Calculations on BiRb$_3$Se$_3$ [P2$_1$3, no. 198] with r2SCAN shifted to the HSE06 gap with spin–orbit coupling yield a static index of refraction (electronic only) of 2.18, an electronic contribution to the dielectric constant of 4.73, an optical constant n at 589 nm of 2.42, a direct-transition absorption onset at α = 1 × 10⁴ cm⁻¹ of 2.58 eV, a calculated onset–gap separation (E$_{onset}$ − E$_{gap}$) of 0.02 eV and a direct-transition absorption onset at α = 10 × 10⁴ cm⁻¹ of 2.66 eV.

Calculations on NaNpO4 [Cmmm] with r2SCAN shifted to the HSE06 gap with spin–orbit coupling yield a static index of refraction (electronic only) of 2.15, an electronic contribution to the dielectric constant of 4.62, an optical constant n at 589 nm of 2.32, a long-wavelength birefringence of 0.625, a Δn at 589 nm of 0.859 and a direct-transition absorption onset at α = 1 × 10⁴ cm⁻¹ of 2.52 eV.

Calculations on MnSn2O2Br2 [C2/m] with r2SCAN+U+rVV10 shifted to the HSE06 gap yield a static index of refraction (electronic only) of 2.27, an electronic contribution to the dielectric constant of 5.16, an optical constant n at 589 nm of 2.40, a long-wavelength birefringence of 0.224, a Δn at 589 nm of 0.311 and an Abbe number (ν$_d$) of 12.

Calculations on SnBeF$_4$ [P2$_1$/m, no. 11] with r2SCAN+rVV10 shifted to the HSE06 gap yield a static index of refraction (electronic only) of 1.63, an electronic contribution to the dielectric constant of 2.64, an optical constant n at 589 nm of 1.65, a long-wavelength birefringence of 0.047, a Δn at 589 nm of 0.054 and an Abbe number (ν$_d$) of 34.

With r2SCAN shifted to the HSE06 gap, we obtain for IrLiNa$_2$O$_4$ [P2/m, no. 10] a static index of refraction (electronic only) of 2.21, an electronic contribution to the dielectric constant of 4.88, an optical constant n at 589 nm of 2.42, a long-wavelength birefringence of 0.552, a Δn at 589 nm of 0.787 and a direct-transition absorption onset at α = 1 × 10⁴ cm⁻¹ of 2.46 eV.

Calculations on quadruple perovskite CaCu3Mn4O12 [Im-3] with r2SCAN+U shifted to the HSE06 gap yield a static index of refraction (electronic only) of 2.77, an electronic contribution to the dielectric constant of 7.65, an optical constant n at 589 nm of 3.18, a direct-transition absorption onset at α = 1 × 10⁴ cm⁻¹ of 2.19 eV, a calculated onset–gap separation (E$_{onset}$ − E$_{gap}$) of 0.90 eV and a direct-transition absorption onset at α = 10 × 10⁴ cm⁻¹ of 2.84 eV.

With r2SCAN+U+rVV10 shifted to the HSE06 gap, we obtain for RhMnKCl$_6$ [P312, no. 149] a static index of refraction (electronic only) of 1.85, an electronic contribution to the dielectric constant of 3.41, an optical constant n at 589 nm of 1.90, a long-wavelength birefringence of 0.045, a Δn at 589 nm of 0.059 and an Abbe number (ν$_d$) of 19.

Calculations on CuBiKCl$_6$ [C2, no. 5] with r2SCAN+rVV10 shifted to the HSE06 gap yield a static index of refraction (electronic only) of 1.84, an electronic contribution to the dielectric constant of 3.40, an optical constant n at 589 nm of 1.90, a long-wavelength birefringence of 0.104, a Δn at 589 nm of 0.125 and a direct-transition absorption onset at α = 1 × 10⁴ cm⁻¹ of 2.60 eV.

Calculations on AlNa$_3$O$_3$ [P2$_1$/c, no. 14] with r2SCAN shifted to the HSE06 gap yield a static index of refraction (electronic only) of 1.56, an electronic contribution to the dielectric constant of 2.44, an optical constant n at 589 nm of 1.58, a long-wavelength birefringence of 0.010, a Δn at 589 nm of 0.012 and an Abbe number (ν$_d$) of 38.

Calculations on EuFr$_3$F$_6$ [R$\bar{3}$m, no. 166] with r2SCAN shifted to the HSE06 gap yield a static index of refraction (electronic only) of 1.44, an electronic contribution to the dielectric constant of 2.06, an optical constant n at 589 nm of 1.44, a long-wavelength birefringence of 0.005, a Δn at 589 nm of 0.005 and an Abbe number (ν$_d$) of 110.

Calculations on C$_7$H$_7$Cl$_2$NO$_2$S [P$\bar{1}$, no. 2] with r2SCAN+rVV10 shifted to the HSE06 gap yield a static index of refraction (electronic only) of 1.78, an electronic contribution to the dielectric constant of 3.17, an optical constant n at 589 nm of 1.82, a long-wavelength birefringence of 0.382, a Δn at 589 nm of 0.430 and an Abbe number (ν$_d$) of 25.

With r2SCAN+rVV10 shifted to the HSE06 gap, we obtain for NbTeI$_3$ [P2/c, no. 13] a static index of refraction (electronic only) of 2.86, an electronic contribution to the dielectric constant of 8.16, an optical constant n at 589 nm of 3.38, a long-wavelength birefringence of 0.306, a Δn at 589 nm of 0.604 and a direct-transition absorption onset at α = 1 × 10⁴ cm⁻¹ of 1.43 eV.

Calculations on C$_8$H$_{11}$Cl$_3$CuN$_4$O$_3$ [P$\bar{1}$, no. 2] with r2SCAN+rVV10 shifted to the HSE06 gap yield a static index of refraction (electronic only) of 1.75, an electronic contribution to the dielectric constant of 3.06, an optical constant n at 589 nm of 1.79, a long-wavelength birefringence of 0.197, a Δn at 589 nm of 0.205 and an Abbe number (ν$_d$) of 24.

Calculations on Mg$_2$CaAsP [P3m1, no. 156] with r2SCAN shifted to the HSE06 gap yield a static index of refraction (electronic only) of 2.74, an electronic contribution to the dielectric constant of 7.53, an optical constant n at 589 nm of 3.06, a long-wavelength birefringence of 0.060, a Δn at 589 nm of 0.096 and a direct-transition absorption onset at α = 1 × 10⁴ cm⁻¹ of 2.85 eV.

Calculations on PbCs$_2$Br$_3$F [Immm, no. 71] with r2SCAN shifted to the HSE06 gap with spin–orbit coupling yield a static index of refraction (electronic only) of 1.86, an electronic contribution to the dielectric constant of 3.47, an optical constant n at 589 nm of 1.98, a long-wavelength birefringence of 0.260, a Δn at 589 nm of 0.420 and a direct-transition absorption onset at α = 1 × 10⁴ cm⁻¹ of 2.51 eV.

Calculations on AlCa$_3$Na$_3$Sb$_4$ [P6$_3$mc, no. 186] with r2SCAN+rVV10 shifted to the HSE06 gap yield a static index of refraction (electronic only) of 2.88, an electronic contribution to the dielectric constant of 8.31, an optical constant n at 589 nm of 3.48, a long-wavelength birefringence of 0.042, a Δn at 589 nm of 0.119 and a direct-transition absorption onset at α = 1 × 10⁴ cm⁻¹ of 1.83 eV.